Calculated properties

Formula	Space group	System	Functional	Remark	Result
H-capped Si(111) with H bonded 1:1 to the top-layer Si atoms	-	surface Si atom (bonded to 2 Si, and to 2 Cl of the adsorbate; 0.7 Å above the adsorbate-free surface's top heavy atom) beside reacted Cl2 (split into 2 × Cl (on Si)), coverage 0.87 per nm²	r2SCAN+rVV10	other products may be lower	bond length Si-Si 2.38 Å; shortest bond length Si-Cl (to the adsorbate) 2.09 Å; longest bond length Si-Cl (to the adsorbate) 2.11 Å
surface decomposition of CH<sub>3</sub>CCH* to CH<sub>3</sub>CC* + H* on the Al termination of Al<sub>3</sub>Ta(110)	-	-	harmonic transition-state theory on optB88-vdW//rev-vdW-DF2	the same calculation in rev-vdW-DF2 missed its lab check on barriers	log10 of the forward rate constant in s⁻¹ (200 °C) 0.9; log10 of the forward rate constant in s⁻¹ (300 °C) 3.2; log10 of the forward rate constant in s⁻¹ (400 °C) 4.7; log10 of the backward rate constant in s⁻¹ (300 °C, per site at unit coverages) 7.2; log10 of the reaction probability per collision from the gas (300 °C) -0.3
amorphous ternary oxide containing gallium and zinc in a mole ratio of 2 to 1	-	O atom (bonded to 1 Ga and 2 Zn; 3.88 Å from the defect) at interstitial H (charge -1; as a hydroxyl; nearest metals Zn at 2.6 Å, Zn at 2.6 Å, Zn at 2.6 Å, Zn at 2.7 Å and Zn at 2.7 Å)	HSE06 on r2SCAN geometries	such values missed their lab check; a learned potential made the glass; metals trap two of the electrons, and in HSE06 such forms are almost never as stable as charge +1; includes a lasting rearrangement of the glass	quadrupole coupling C_Q of ¹⁷O 5.57 MHz
GaN (gallium nitride)	-	Pd interstitial (Pd<sub>i</sub>)	r2SCAN meta-GGA	-	Bader charge of the Pd atom (defect charge +3) 0.62 e; Bader charge of the Pd atom (defect charge +2) 0.43 e; Bader charge of the Pd atom (defect charge +1) 0.04 e; Bader charge of the Pd atom (defect charge 0) -0.15 e
gas-phase dissociation InMe3(NMe3) → InMe2(NMe3) + CH3	-	-	ωB97M-V//ωB97X-D3(BJ)	not checked against measurements	bond dissociation energy at 0 K 2.90 eV
Al3Ti	I4/mmm	Si on Al's site, the 2b Al site, D022 structure	RPBE	not checked against measurements	formation energy relative to that of Si's most stable site (extreme Al-rich limit, where a native defect costs no energy) 0.00 eV; formation energy relative to that of Si's most stable site (extreme Ti-rich limit, where a native defect costs no energy) 0.00 eV; formation energy relative to that of Si's most stable site (chemical potentials midway between their two extremes) 0.00 eV
clean Mo(110)	-	ordered monolayer of the phosphonic acid C12H27O3P (R-PO(OH)2 → RPO3H* + ½ H2, R = dodecyl), 4.77 molecules per nm², 1 per cell	r2SCAN+rVV10 on rev-vdW-DF2 geometries	not checked against measurements	reaction energy per molecule (from the uncoated surface and the gas, negative if favourable) -4.05 eV; work function of the uncoated surface 4.76 eV
SiCl<sub>2</sub>(ads) → SiCl(ads) + Cl(ads) on the Ru(0001) surface	-	-	harmonic transition-state theory on optB88-vdW//rev-vdW-DF2	the same calculation in rev-vdW-DF2 missed its lab check on barriers	log10 of the forward rate constant in s⁻¹ (200 °C) 11.6; log10 of the forward rate constant in s⁻¹ (300 °C) 11.8; log10 of the forward rate constant in s⁻¹ (400 °C) 11.9; log10 of the backward rate constant in s⁻¹ (300 °C, per site at unit coverages) 5.3; log10 of the reaction probability per collision from the gas (300 °C) 0.0
In_4 on α-cristobalite SiO<sub>2</sub>(101) with 4.9 F/nm²	-	lowest flat-lying form	r2SCAN+rVV10	-	shortest In-In distance within the cluster 2.90 Å; shortest distance to a surface F atom 3.20 Å; net Bader charge on the cluster 0.16 e; net Hirshfeld spin moment on the cluster 1.8 μB; adhesion energy against the free cluster frozen in this shape (positive if bound) 0.44 eV
amorphous indium gallium zinc oxide with an atomic ratio of In:Ga:Zn = 4:2:3	-	O atom (bonded to 2 In and 2 Ga at 1.90 to 2.34 Å), defect-free, quenched sample 4	HSE06 on r2SCAN geometries	such values missed their lab check; a learned potential made the glass	quadrupole coupling C_Q of ¹⁷O 3.55 MHz
RhSi	Pnma	B trapped at a vacancy of Rh, B next to 3 Si and 2 Rh, including the vacancy's formation, B taken from B2H6 with release of H2, removed Rh referred to the pure element	r2SCAN meta-GGA	not checked against measurements	solution energy (without zero-point energy) 3.92 eV; solution energy (with zero-point energy) 3.57 eV
Hf<sub>0.5</sub>Zr<sub>0.5</sub>O<sub>2</sub>:(Ca,W) in the polar Pca2₁ phase, on 6.25% and 6.25% of cation sites respectively	-	stress-free, one quasi-random Hf14Zr14Ca2W2O64 cell, uniform polarization reversal with oxygen crossing the cation planes, through Pbcm	DFT-LDA	the same calculation in r2SCAN+rVV10 missed its lab check; real films switch at far lower fields	intrinsic coercive field from the path's steepest slope (forward) 17.4 MV/cm; intrinsic coercive field from the path's steepest slope (backward) 17.3 MV/cm
reaction Ir(Me-amd)(CO)2(g) + 1/2 [AlI3]2(g) → IrAl(s) + CH3NC(CH3)NCH2(g) + 2 CO(g) + 1/2 H2(g) + 3/2 I2(g)	-	Me-amd: N,N'-dimethylacetamidinate	optB88-vdW//rev-vdW-DF2	this method missed its lab check, putting depositions too far uphill	electronic reaction energy 4.06 eV; reaction free energy with each gas at 1 bar (200 °C) 1.53 eV; reaction free energy with each gas at 1 bar (300 °C) 1.08 eV; reaction free energy with each gas at 1 bar (400 °C) 0.63 eV
gas-phase ion-pair formation e⁻ + ZrCpMe → ZrMe⁺ + Cp⁻ + e⁻	-	-	B2GP-PLYP-D3(BJ)//ωB97X-D3(BJ)	not checked against measurements	thermochemical threshold energy at 0 K 9.00 eV
cubic Ir	Fm-3m, No. 225	impurity-diffusion jump of one chromium atom into a neighboring iridium vacancy, 2.72 Å jump with fractional vector 0, 0.5, 0.5	GGA-PBEsol	not checked against measurements	energy barrier 1.96 eV
H-capped diamond(111) (one H on every first-layer C) with adsorbed H<sub>2</sub>S	-	coverage 1.14 per nm², intact	r2SCAN+rVV10	-	net Bader charge on the adsorbate -0.01 e; vacuum level shift on adsorption -0.14 eV
the reaction Rh(cyclo[CCH2CH2CHCHCH2CH2CH])(acac)* → Rh(acac)* + cyclo[CCH2CH2CHCHCH2CH2CH]* on Rh(211)	-	acac: acetylacetonate	rev-vdW-DF2	the barrier may be far too high, as the path may not begin at the reactant's lowest pose; DFT didn't follow the whole path	Rh-C distance in the transition state (breaking bond) 2.50 Å; magnitude of the transition state's imaginary frequency (rigid slab) 145 cm-1; net Bader charge on the adsorbate in the transition state -0.48 e; zero-point correction to the forward barrier 0.04 eV
bare Cu(111) versus amorphous SiO2 with 4.1 OH per nm²	-	initial uptake of dichlorobis(cyclopentadienyl)hafnium after the inhibitor aniline (100 Pa; a full layer wherever it stays), precursor at 10 Pa	transition-state theory on optB88-vdW//r2SCAN+rVV10 (no better than guessing on published processes)	r2SCAN+rVV10 missed its lab check on sticking probabilities; first steps on ideal surfaces, not a film's selectivity; one patch of a glass that a learned potential made; the limits are for a further step that takes 1 s or no time; the reference surface relaxed to a lower form; the slab has a lower form; this approach missed its lab check on selectivity; uptake on Cu(111) may be too low; uptake on SiO2 may be too low	lower limit of log10 of the uptake rate on Cu(111) over that on SiO2 (150 °C) -9.2; lower limit of log10 of the uptake rate on Cu(111) over that on SiO2 (250 °C) -8.5; lower limit of log10 of the uptake rate on Cu(111) over that on SiO2 (350 °C) -7.0; upper limit of log10 of the uptake rate on Cu(111) over that on SiO2 (150 °C) -0.9; upper limit of log10 of the uptake rate on Cu(111) over that on SiO2 (250 °C) -0.4; upper limit of log10 of the uptake rate on Cu(111) over that on SiO2 (350 °C) 0.0
two-atom system of uncharged Cr and In in free space	-	lowest electronic state found, head-on collision, by centre-of-mass energy	scalar-relativistic MP2	not checked against measurements	distance of closest approach (at 1 eV) 2.100 Å; distance of closest approach (at 3 eV) 1.940 Å; distance of closest approach (at 10 eV) 1.677 Å; distance of closest approach (at 30 eV) 1.407 Å; distance of closest approach (at 300 eV) 0.837 Å; distance of closest approach (at 1000 eV) 0.608 Å
short-circuited Rh/o-Hf<sub>0.5</sub>Zr<sub>0.5</sub>O<sub>2</sub>/Rh heterostructure (polar Pca2_1 phase, all layers (111)-oriented)	-	8 cation planes thick, ordered alloy, fcc Rh strained to fit the film, abrupt single-domain model, polarization counted from cubic fluorite, at the interface that the polarization points away from	r2SCAN+rVV10	not checked against measurements	areal density of contacts from the film's O to the electrode's Rh 11.0 per nm²; shortest length of contacts from the film's O to the electrode's Rh 1.97 Å; mean length of contacts from the film's O to the electrode's Rh 2.19 Å; areal density of contacts from the film's Zr to the electrode's Rh 17.7 per nm²; shortest length of contacts from the film's Zr to the electrode's Rh 2.93 Å; mean length of contacts from the film's Zr to the electrode's Rh 3.45 Å
amorphous HfO<sub>2</sub> surface bearing 6.7 OH groups per nm²	-	reaction C2H2N3* + H* → triazole at a full inhibitor layer of 1,2,4-triazole (bound by triazole + OH* → C2H2N3* + H2O; 4.2 per nm²), 1.19 nm² cell	r2SCAN+rVV10	this method missed its lab check on layers' densities and losses; one patch of a glass that a learned potential made; other bonds change too	activation barrier 1.21 eV; reaction energy (to the adsorbed products) 0.36 eV; reaction energy (to the separated products) 1.97 eV; desorption energy of the gaseous product 1.61 eV
two-atom system of uncharged Fe and Rh in free space	-	lowest electronic state found, spin-unrestricted	scalar-relativistic MP2	unlike r2SCAN's	net number of unpaired spins (0.9 Å apart) 1; net number of unpaired spins (1.4 Å apart) 1; net number of unpaired spins (1.6 Å apart) 1
gas-phase fragmentation of CHF<sub>2</sub>I⁺ to F⁺ and neutral CHFI	-	-	ωB97M-V//ωB97X-D3(BJ)	not checked against measurements	dissociation energy at 0 K 12.59 eV
gas-phase reaction Zr(NHMe)4 → Zr(NHMe)3 + NHMe	-	-	PBE0-D3(BJ)	-	Zr-N distance to the leaving ligand in the reactant 2.054 Å; total Wiberg-Mayer bond order to the leaving ligand 0.95; relaxed force constant of the bond that breaks 272 N/m; Bader charge on the leaving ligand in the reactant -0.61 e; electronic dissociation energy to unrelaxed fragments 414 kJ/mol